[r²SCAN] monoclinic LaTaO₄: calculated E_g^dir = 4.043 eV
[HSEsol] Ag₃PO₄ (space group P4̄3m, #215): calculated E_gap = 1.3 eV
[PBEsol] Ca2NiPdO6 (space group R-3), R-3 order with 100% unlike pairs: E_form = -1.6 eV/atom
[MS2] Cs₂NaRhF₆ (space group Fm3̄m, #225): V/N = 17 Å^3/atom